When ordered Hg$_{0.25}$Cd$_{0.75}$Te (space group I$\bar{4}$2m) is calculated with r²SCAN, the formation energy is -0.47 eV atom⁻¹.
When Sr$_3$BaCl$_4$Br$_4$ (space group I4mm) is calculated with HSE, the formation energy is -2.54 eV atom⁻¹.
When RuAu$_2$Br$_6$ (space group R$\bar{3}$) is calculated with r²SCAN (remark: doubtful: it includes the strain energy of another functional's geometry), the formation energy is -0.30 eV atom⁻¹.
We ran LDA on CdZnMg$_4$O$_6$ (space group C2/m) and found that its formation energy is -2.31 eV atom⁻¹.
We ran PET-MAD-S 1.6 (machine-learned potential) on ScHf2N3 (space group P-3m1) and found that its formation energy is -2.07 eV atom⁻¹.
We ran rVV10 on Ti$_3$S$_3$Se$_2$Te (space group P3m1) and found that its formation energy is -1.05 eV atom⁻¹.
We ran HSE on Zr3Ti3C4 (space group C2) and found that its formation energy is -0.70 eV atom⁻¹.
When MgCu2SnSe4 (space group I-4) is calculated with rSCAN (remark: doubtful: it includes the strain energy of another functional's geometry), the formation energy is -0.62 eV atom⁻¹.
When GaAl$_2$YN$_4$ (space group Pmm2) is calculated with PET-OMAD-S (machine-learned potential), the formation energy is -1.17 eV atom⁻¹.
We ran SevenNet-l3i5 (machine-learned potential) on Mn$_3$Ge$_4$S$_3$Se$_4$ (space group R3m) (remark: not the ground state) and found that its formation energy is -0.27 eV atom⁻¹.
We ran HSE on Hg$_3$S$_2$Se (space group Immm) and found that its formation energy is -0.04 eV atom⁻¹.
When Pt2CuZn (space group P4/mmm) is calculated with r²SCAN, the formation energy is -0.41 eV atom⁻¹.
When Ga$_4$InN$_4$Sb (space group R3m) is calculated with r²SCAN, the formation energy is -0.42 eV atom⁻¹.
When Sc3Zr2TiCo6 (space group Cmmm) is calculated with PET-OMat-S (machine-learned potential), the formation energy is -0.36 eV atom⁻¹.
We ran PET-OMAD-S (machine-learned potential) on ordered Sc$_{0.625}$In$_{0.375}$N (space group Pmmm) and found that its formation energy is -1.20 eV atom⁻¹.
We ran r2SCAN+rVV10 on Hf2SnVSe8 (space group P3m1) and found that its formation energy is -1.06 eV atom⁻¹.